amorphous InGaZnO4 with a surface OH density of 6.9 nm⁻², band of the umbrella of CH3 bonded to C (mixed with the wag of CH2 bonded to C and N; 2 modes per cell) at the reacting site before the step O-SiH2(NEt2)* + H2O → O-SiH2(OH)* + HNEt2 (earlier: SiH2(NEt2)2 binds at O-H and loses NEt2 as HNEt2), 1.2 nm² per periodic cell / DFT-PBEsol (remark: not checked against measurements; one small patch, and a learned potential made the glass) / IR intensity per cell from the dynamic dipole normal to the surface 1.3 km/mol
the reaction N2H4* + I* → NH2NH* + HI* on Mo(110) precovered with 5.3 I per nm², 1.12 nm² cell / harmonic transition-state theory on optB88-vdW//rev-vdW-DF2 (remark: the same calculation in rev-vdW-DF2 missed its lab check on clean surfaces' barriers; the layer rearranges into a higher form than its reference, and a lower one may exist; the barrier may be too high, as the path starts above the reactants' lowest state) / lg(kf/s⁻¹) at 200 °C, site-normalised, unit coverages -2.7 / lg(kf/s⁻¹) at 300 °C, site-normalised, unit coverages 0.1 / lg(kf/s⁻¹) at 400 °C, site-normalised, unit coverages 2.1
ZrO2(001) (monoclinic, hydroxylated, bridging OH at 7.5 nm⁻²), Hf atom (in C7H12HfNO; bonded to O, N and 5 C, and to 3 O of the surface) of the adsorbed product of the step O-Hf(C5H5)(NMe2)2* + H2O → O-Hf(C5H5)(NMe2)(OH)* + HNMe2 (earlier: HfCp(NMe2)3 binds at O-H and loses NMe2 as HNMe2), θ = 0.93 nm⁻² / r2SCAN ΔSCF on r2SCAN+rVV10 geometries (remark: not checked against measurements; the product may have lower forms; less sure for a transition metal in a compound) / hafnium 4f7/2 binding energy minus that of hafnium bonded to 3 nitrogen and 5 carbon atoms in gaseous HfCp(NMe2)3 1.02 eV / initial-state part of the Hf 4f7/2 shift (relative to Hf bonded to 3 N and 5 C in gaseous HfCp(NMe2)3) 1.84 eV / final-state (screening) part of the Hf 4f7/2 shift (relative to Hf bonded to 3 N and 5 C in gaseous HfCp(NMe2)3) -0.82 eV
monoclinic ordered Sc0.125Al0.875N [Cm, monoclinic], Ag substituting for Al (Ag(Al)), ordered compound, not a random alloy, Wyckoff site 2a, 4 × N at d_avg = 1.91 Å / DD-RSH-CAM (remark: a further charge may be stable) / lowest thermodynamically stable charge state -2 e
surface reaction SiHCl3* → SiHCl2* + Cl* over Si-terminated TaSi2(10-12) with a preadsorbed Cl density of 7.9 per nm², slab cell with a surface area of 1.53 nm² / r2SCAN+rVV10//rev-vdW-DF2 (remark: the same calculation in rev-vdW-DF2 missed its lab check on clean surfaces' barriers; the surface itself rearranges; the layer rearranges into a lower form than its reference; the layer has a lower arrangement that the search missed; counts from the reactant's rearranged layer; the top may be too high, as its layer is in a higher form than the reactant's; may include a further rebuilding of the surface) / reaction barrier measured from the adsorbed reactant 2.25 eV
the reaction Al(N(CH3)2)2(acac)* → Al(N(CH3)2)(acac)* + N(CH3)2* on Al/Cu-terminated θ-CuAl2(101), acac: acetylacetonate / harmonic transition-state theory on r2SCAN+rVV10//rev-vdW-DF2 (remark: the same calculation in rev-vdW-DF2 missed its lab check on barriers) / log10 kf(200 °C) in s⁻¹ 11.5 / log10 kf(300 °C) in s⁻¹ 11.8 / log10 kf(400 °C) in s⁻¹ 12.0 / log10 of the backward rate constant in site⁻¹ s⁻¹ at 300 °C and unit coverages 8.9 / log10 of the reactive sticking coefficient at 300 °C 0.0
tetragonal GeO2, vacancy–Al complex (Vac(O)–Al(Ge)), charge 0, spin 1/2, about C2v symmetry, nucleus: Ge with 5 O at 1.83 to 1.90 Å, with the most spin, mean of 2 alike / DD-PBE0 on HSE06 geometries (remark: this charge is never the stable one; the isotropic part lacks core polarization) / a_iso(⁷³Ge) -213 MHz / anisotropic ⁷³Ge hyperfine coupling constant b (A∥ = a + 2b) -7.08 MHz
W atom dissolved interstitially in amorphous GeS2, net charge +2, Fermi energy at midgap, cell average over ground-state sites / r2SCAN+rVV10 on r2SCAN geometries (remark: not checked against measurements; a learned potential made the glass; the guest binds to a flaw of the glass in some cells) / E_sol (ref. bulk W) 0.45 eV / solution energy relative to a free W atom -7.90 eV
Fe_3 cluster on low-cristobalite SiO2(101) with 4.9 single silanol groups per square nanometre, minimum-energy configuration found, non-reacted with the surface / DFT-PBEsol (remark: the same calculation in r2SCAN+rVV10 missed its lab check; may include a change of the surface itself; rests on an intact structure that is metastable against reacting with the surface) / dissociation energy for loss of one atom as an isolated adatom 2.39 eV
reactant complex of the gas-phase abstraction Ir(acac)3 + CH3 → Ir(CH3C(O)CHC(CH2)O)(acac)2 + CH4, doublet; acac: acetylacetonate / PBE0-D3(BJ)//ωB97X-D3(BJ) (remark: not checked against measurements) / enthalpy change from the free reactants at 298 K -8.8 kJ mol⁻¹
MgZnO2, Pmc2₁ phase, with 12.5% of Zn replaced by W (2.6 × 10^21 cm^-3), ordered alloy, periodic neutral dopants, undoped r2SCAN lattice, site symmetry m, no SOC / LAK on r2SCAN geometries (remark: not checked against measurements; the host is distorted throughout the cell; another form is close in energy, and other methods may prefer it; the valence band edge is ill-defined) / computed centroid of the lowest majority-spin in-gap impurity band above the VBM 1.68 eV / computed lowest majority-spin in-gap impurity band, lower edge relative to the valence band maximum 1.17 eV / computed upper edge of the lowest impurity band for majority spin in the forbidden gap relative to the valence-band top 1.86 eV / lowest in-gap impurity-band filling (majority spin) 100 % / tungsten share of the lowest majority-spin impurity-derived band in the band gap 6 % / tungsten-neighbour weight of the lowest majority-spin impurity band in the gap 3 %
Si–N bond cleavage by aqueous OH⁻ in the silicon nitride cluster model SiF3-N(SiH3)2, microsolvated by 6 extra waters, 1 mol/L etchant, associative route / PBE0-D3(BJ)/SMD//B3LYP-D4 (remark: this method missed its lab check; the change with temperature is unreliable; ωB97M-V's Si-N barriers are far below those from measured etch rates) / log10 of the reaction rate per bond in 1/s from the Eyring equation at 80 °C with 1 M etchant 1.7